DFT results

With r²SCAN+rVV10 on rescaled r²SCAN geometries, we obtain for the bound F–vacancy pair, with the vacancy on the Zr site, in zirconium(IV) carbide [Fm-3m] (F next to 5 Zr and 2 C, host C displaced off the lattice sites, including the vacancy's formation, F taken from HF with release of H2, removed Zr referred to the pure element) (remark: not checked against measurements) a solution energy E_sol excluding zero-point energy of 5.58 eV and a solution energy including r2SCAN zero-point energy of 5.52 eV.
Calculations on the bound B–vacancy pair, with the vacancy on the N site, in Ti2AlN [P63/mmc] (B next to 6 Ti, including the vacancy's formation, B taken from α-rhombohedral B, removed N referred to the pure element) with RPBE on rescaled r²SCAN geometries (remark: not checked against measurements) yield a solution energy E_sol excluding zero-point energy of 2.28 eV.